DFT results

formula	symmetry	theory	result
K(NH3)OH	C2/m, #12	r2SCAN+rVV10	mh* (DOS) 20 m₀; effective density of states in the valence band at room temperature 2.3e+21 cm^-3; energy spacing of the two uppermost valence bands 0.00 eV
ordered ZnI0.5Br1.5	Pmm2, #25	r2SCAN+rVV10	mh* (DOS) 2.4 m₀; effective density of states in the valence band at room temperature 9.5e+19 cm^-3; energy spacing of the two uppermost valence bands 1.25 eV
C7H5KOS	C2/c, #15	r2SCAN+rVV10	mh* (DOS) 15 m₀; effective density of states in the valence band at room temperature 1.4e+21 cm^-3; energy spacing of the two uppermost valence bands 0.00 eV
Zn(H2PO4)2·2H2O	P21/c, #14	r2SCAN+rVV10	mh* (DOS) 9.6 m₀; effective density of states in the valence band at room temperature 7.4e+20 cm^-3; energy spacing of the two uppermost valence bands 0.00 eV
FeCl2	C2/m, #12	r2SCAN+U+rVV10	mh* (DOS) 11 m₀; effective density of states in the valence band at room temperature 9.3e+20 cm^-3; splitting between the top valence band and the next same-spin band 0.58 eV
CdICl	P21/m, #11	r2SCAN+rVV10	mh* (DOS) 1.8 m₀; effective density of states in the valence band at room temperature 5.8e+19 cm^-3; energy spacing of the two uppermost valence bands 0.32 eV
Co9FeO20	P-1, #2	r2SCAN+U+rVV10	mh* (DOS) 9.3 m₀; effective density of states in the valence band at room temperature 7.1e+20 cm^-3; splitting between the top valence band and the next same-spin band 0.40 eV
AlHS	Pnnm, #58	r2SCAN+rVV10	mh* (DOS) 1.6 m₀; effective density of states in the valence band at room temperature 5.2e+19 cm^-3; energy spacing of the two uppermost valence bands 0.28 eV